Simulation summary

CaHo2ZrN4 (Fmm2)
functional: DFT (r2SCAN)
remark: 4f moments left out
magnetization M: 0.00 μB/atom

Ba3SrNb2O9 (P6_3/m)
functional: hybrid DFT (HSE06)
magnetization M: 0.00 μB/atom

Ho3Al4 (Immm)
functional: DFT (r2SCAN)
remark: 4f moments left out; the magnetic order is undecided
magnetization M: 0.14 μB/atom

NaIrGe2As (I4mm)
functional: DFT (r2SCAN)
magnetization M: 0.00 μB/atom

SrCa3Sn4O12 (Pm)
functional: DFT (r2SCAN)
magnetization M: 0.00 μB/atom

CaLaCrTiO6 (Cm)
functional: DFT (r2SCAN)
magnetization M: 0.00 μB/atom

post-spinel CaV2O4
functional: DFT (r2SCAN)
magnetization M: 0.00 μB/atom

CuMg2GaS4 (I-42m)
functional: r2SCAN+rVV10
magnetization M: 0.00 μB/atom

Ba3LaAu4 (P4/mmm)
functional: DFT (r2SCAN)
magnetization M: 0.00 μB/atom

BaHgS2 (Pmc2_1)
functional: r2SCAN+rVV10
magnetization M: 0.00 μB/atom

Ba3As4 (Fdd2)
functional: r2SCAN+rVV10
magnetization M: 0.00 μB/atom

Mg2Ga2Te5 (P-3m1)
functional: r2SCANh
magnetization M: 0.00 μB/atom

3R-TaS2 (R3m)
functional: vdW-DF-cx
magnetization M: 0.00 μB/atom

LiSi2P3 (Cmc2_1)
functional: r2SCAN+rVV10
magnetization M: 0.00 μB/atom

AgCuCdSiSe4 (Pc)
functional: DFT (r2SCAN)
magnetization M: 0.00 μB/atom

TlIn4 (I4/m)
functional: r2SCAN+rVV10
magnetization M: 0.00 μB/atom

PbGe3Se4 (Pm)
functional: r2SCAN+rVV10
magnetization M: 0.00 μB/atom

YScV2O8 (I-4m2)
functional: r2SCAN+U
magnetization M: 0.00 μB/atom

Sc5Sb3Te2 (Immm)
functional: r2SCAN+rVV10
magnetization M: 0.00 μB/atom

Hf15SiO32 (P1)
functional: DFT (r2SCAN)
magnetization M: 0.00 μB/atom

MnP-type RhSb
functional: DFT (r2SCAN)
magnetization M: 0.00 μB/atom

Ca5Ir6O18 (Im-3)
functional: DFT (r2SCAN)
magnetization M: 0.07 μB/atom

Hf2TiO6 (Pbcn)
functional: r2SCANh
magnetization M: 0.00 μB/atom

K3Cu3As2 (R-3m)
functional: DFT (r2SCAN)
magnetization M: 0.00 μB/atom

Sc5In2Bi2 (Cmce)
functional: r2SCAN+rVV10
remark: the magnetic order is undecided
magnetization M: 0.09 μB/atom

ZnGa3ON3 (P1)
functional: DFT (r2SCAN)
magnetization M: 0.00 μB/atom

Tm2GeTe (R-3m)
functional: r2SCAN+rVV10
remark: 4f moments left out
magnetization M: 0.00 μB/atom

LaMg3Ga2 (C2/m)
functional: DFT (r2SCAN)
magnetization M: 0.00 μB/atom

Sr2Zn3O5 (Immm)
functional: DFT (r2SCAN)
magnetization M: 0.00 μB/atom

BaGe6N8 (Imm2)
functional: DFT (r2SCAN)
magnetization M: 0.00 μB/atom

scheelite-type thorium germanate
functional: DFT (r2SCAN)
magnetization M: 0.00 μB/atom

lithium magnesium germanate (Pmn2_1)
functional: r2SCANh
magnetization M: 0.00 μB/atom